First-principles data

crystal; case; theory; remark; O 1s core-level binding energy (CLBE, from the surface's pre-adsorption vacuum level, aligned to one measured peak) [eV]; ΔEB(O 1s) relative to the substrate line [eV]
amorphous Al2O3 surface at a coverage of 7.2 F atoms per nm²; "surface O atom (bonded to Al, and to C of the adsorbate; 2.0 Å below the adsorbate-free surface's top heavy atom) beside reacted CF2 (split into CF (on Al and O) and F (on Al)), surface coverage 0.90 nm⁻²"; HSE06 ΔSCF on r2SCAN+rVV10 geometries; "its lab check passed, but had no case like this; one small patch, and a learned potential made the glass; the surface is metastable, as it has a lower form; other products may be lower"; 540.15; 2.43
α-cristobalite SiO2(101) slab with single (Q3) silanols at a coverage of 4.9 nm⁻²; "O atom (in C5H12CuNO; bonded to C and Cu; accepting an H bond from O) of the adsorbed product of the step O-H* + Cu(dmap)2 → O-Cu(dmap)* + Hdmap (dmap = 1-dimethylamino-2-propoxo), surface coverage 0.61 nm⁻²"; HSE06 ΔSCF on r2SCAN+rVV10 geometries; "its lab check passed, but had no case like this; the product may have lower forms"; 537.02; -0.94
amorphous HfO2 with 6.7 OH groups/nm²; "surface O atom (bonded to 3 Hf; 3.7 Å below the adsorbate-free surface's top heavy atom) beside intact adsorbed HCHO, surface coverage 0.84 nm⁻²"; HSE06 ΔSCF on r2SCAN+rVV10 geometries; "its lab check passed, but had no case like this; one small patch, and a learned potential made the glass; at best metastable, as a reacted form is lower; a bond of the surface opens"; 534.40; 0.05